Calculated properties

Task: estimate the rigid-ion Morse (force field) result for BaSrZr2O6 [Amm2] (remark: doubtful).
Answer: G_Hill 101.7 GPa, isotropic Young's modulus in the Voigt–Reuss–Hill (VRH) scheme 256.9 GPa, Voigt-Reuss-Hill Poisson ratio ν_VRH 0.263, longitudinal acoustic velocity (polycrystalline average) 7.427 km s⁻¹, polycrystalline transverse sound velocity 4.211 km s⁻¹ and Debye temperature ΘD from the average sound velocity 570.6 K

Q: What does SevenNet-0 (machine-learned potential) give for ordered GeTe0.75Se0.25 [Pm-3m]?
A: The G_Hill is 36.31 GPa, the isotropic Young's modulus in the Voigt–Reuss–Hill (VRH) scheme is 91.02 GPa, the stiffness matrix element C11 is 169.0 GPa, the stiffness matrix element C12 is 7.81 GPa, the stiffness matrix element C44 is 19.87 GPa and the Voigt-Reuss-Hill Poisson ratio ν_VRH is 0.254.

Task: estimate the PET-OMat-S (machine-learned potential) result for PdNi3 [Pmm2].
Answer: G_Hill 62.37 GPa, isotropic Young's modulus in the Voigt–Reuss–Hill (VRH) scheme 168.4 GPa, Voigt-Reuss-Hill Poisson ratio ν_VRH 0.350, longitudinal acoustic velocity (polycrystalline average) 5.280 km s⁻¹, polycrystalline transverse sound velocity 2.535 km s⁻¹ and Debye temperature ΘD from the average sound velocity 369.8 K

Task: estimate the PET-MAD-S 1.6 (machine-learned potential) result for Cd2P2O7 (cadmium pyrophosphate) [C2/m].
Answer: G_Hill 44.13 GPa, isotropic Young's modulus in the Voigt–Reuss–Hill (VRH) scheme 117.7 GPa, Voigt-Reuss-Hill Poisson ratio ν_VRH 0.334, longitudinal acoustic velocity (polycrystalline average) 6.051 km s⁻¹, polycrystalline transverse sound velocity 3.023 km s⁻¹ and Debye temperature ΘD from the average sound velocity 435.5 K

Q: What does PET-OMat-S (machine-learned potential) give for Ag4AuCuSn2 [Amm2]?
A: The G_Hill is 11.63 GPa, the isotropic Young's modulus in the Voigt–Reuss–Hill (VRH) scheme is 33.18 GPa, the Voigt-Reuss-Hill Poisson ratio ν_VRH is 0.426, the longitudinal acoustic velocity (polycrystalline average) is 2.973 km s⁻¹, the polycrystalline transverse sound velocity is 1.064 km s⁻¹ and the Debye temperature ΘD from the average sound velocity is 135.4 K.

Q: What does MACE-MPA-0 (machine-learned potential) give for C15 ScAl2 [Fd-3m]?
A: The G_Hill is 69.43 GPa, the isotropic Young's modulus in the Voigt–Reuss–Hill (VRH) scheme is 168.5 GPa, the stiffness matrix element C11 is 192.5 GPa, the stiffness matrix element C12 is 50.74 GPa, the stiffness matrix element C44 is 68.49 GPa and the Voigt-Reuss-Hill Poisson ratio ν_VRH is 0.213.

Q: What does PET-OMAD-S (machine-learned potential) give for Cs2AgYI6 [P4/mmm]?
A: The G_Hill is 6.56 GPa, the isotropic Young's modulus in the Voigt–Reuss–Hill (VRH) scheme is 17.15 GPa, the stiffness matrix element C11 is 42.49 GPa, the stiffness matrix element C12 is 7.98 GPa, the stiffness matrix element C13 is 7.39 GPa and the stiffness matrix element C33 is 16.51 GPa.

Task: estimate the MACE-MPA-0+D3(BJ) (machine-learned potential) result for ordered Li0.5Na0.5InSe2 [I-4].
Answer: G_Hill 10.04 GPa, isotropic Young's modulus in the Voigt–Reuss–Hill (VRH) scheme 27.47 GPa, stiffness matrix element C11 43.67 GPa, stiffness matrix element C12 26.66 GPa, stiffness matrix element C13 32.45 GPa and stiffness matrix element C33 41.71 GPa

Task: estimate the PET-OMAD-S+D3(BJ) (machine-learned potential) result for ordered In0.2Ga0.8As0.4Sb0.6 [I-4m2].
Answer: G_Hill 25.30 GPa, isotropic Young's modulus in the Voigt–Reuss–Hill (VRH) scheme 66.03 GPa, stiffness matrix element C11 95.39 GPa, stiffness matrix element C12 27.44 GPa, stiffness matrix element C13 45.31 GPa and stiffness matrix element C33 80.69 GPa

Task: estimate the PET-OMAD-S (machine-learned potential) result for WVN [P4/nmm].
Answer: G_Hill 135.0 GPa, isotropic Young's modulus in the Voigt–Reuss–Hill (VRH) scheme 352.5 GPa, stiffness matrix element C11 474.3 GPa, stiffness matrix element C12 345.0 GPa, stiffness matrix element C13 147.9 GPa and stiffness matrix element C33 514.1 GPa

Task: estimate the PET-OMat-S (machine-learned potential) result for AlTi4CuSe8 [F-43m].
Answer: G_Hill 30.78 GPa, isotropic Young's modulus in the Voigt–Reuss–Hill (VRH) scheme 80.79 GPa, stiffness matrix element C11 106.1 GPa, stiffness matrix element C12 54.52 GPa and stiffness matrix element C44 34.66 GPa

Task: estimate the MACE-MPA-0 (machine-learned potential) result for Nb2Zr2HfN5 [R3m].
Answer: G_Hill 106.6 GPa, isotropic Young's modulus in the Voigt–Reuss–Hill (VRH) scheme 283.7 GPa, stiffness matrix element C11 409.6 GPa, stiffness matrix element C12 194.9 GPa, stiffness matrix element C13 227.8 GPa and stiffness matrix element C33 393.1 GPa